Simulation summary

Compound	Symmetry	Method	Result
K6Co2O5	No. 136	r²SCAN+U	electrons per atom (filled shells, K 3p) 5.9; band centre from the valence band top (filled shells, K 3p) -13.89 eV; electrons per atom (filled shells, Co 3d) 7.2; band centre from the valence band top (filled shells, Co 3d) -2.98 eV; electrons per atom (filled shells, O 2p) 5.3; band centre from the valence band top (filled shells, O 2p) -2.23 eV
Ag6CrSiO8	No. 141	r2SCAN	electrons per atom (filled shells, Ag 4d) 9.8; band centre from the Fermi level (filled shells, Ag 4d) -3.05 eV; electrons per atom (filled shells, Cr 3d) 4.0; band centre from the Fermi level (filled shells, Cr 3d) -5.39 eV; electrons per atom (filled shells, Si 3p) 0.9; band centre from the Fermi level (filled shells, Si 3p) -5.71 eV
BaFe4Sb2O12	No. 87	r²SCAN+U	electrons per atom (filled shells, Ba 5p) 5.9; band centre from the valence band top (filled shells, Ba 5p) -11.19 eV; electrons per atom (filled shells, Fe 3d) 5.6; band centre from the valence band top (filled shells, Fe 3d) -5.57 eV; electrons per atom (filled shells, Sb 5s) 0.7; band centre from the valence band top (filled shells, Sb 5s) -8.04 eV
Y2SnTe	No. 123	r²SCAN+rVV10	electrons per atom (filled shells, Y 4d) 2.0; band centre from the Fermi level (filled shells, Y 4d) -2.52 eV; electrons per atom (filled shells, Sn 5s) 1.4; band centre from the Fermi level (filled shells, Sn 5s) -7.11 eV; electrons per atom (filled shells, Sn 5p) 3.2; band centre from the Fermi level (filled shells, Sn 5p) -1.47 eV
Li2VPN4	No. 82	r2SCAN	electrons per atom (filled shells, V 3d) 3.2; band centre from the valence band top (filled shells, V 3d) -3.00 eV; electrons per atom (filled shells, P 3p) 1.1; band centre from the valence band top (filled shells, P 3p) -4.93 eV; electrons per atom (filled shells, N 2p) 4.3; band centre from the valence band top (filled shells, N 2p) -2.51 eV
Rh8PdPt2	No. 12	r2SCAN	electrons per atom (filled shells, Rh 4d) 8.2; band centre from the Fermi level (filled shells, Rh 4d) -2.98 eV; electrons per atom (filled shells, Pd 4d) 9.1; band centre from the Fermi level (filled shells, Pd 4d) -3.52 eV; electrons per atom (filled shells, Pt 5d) 8.8; band centre from the Fermi level (filled shells, Pt 5d) -3.97 eV
Hf3Zr3TiN8	No. 166	r2SCAN	electrons per atom (filled shells, N 2p) 4.1; band centre from the Fermi level (filled shells, N 2p) -4.81 eV
Sr2SmCu2GaO7	No. 46	r²SCAN+U	electrons per atom (filled shells, Ga 4p) 0.8; band centre from the valence band top (filled shells, Ga 4p) -3.20 eV; electrons per atom (filled shells, O 2p) 5.1; band centre from the valence band top (filled shells, O 2p) -2.38 eV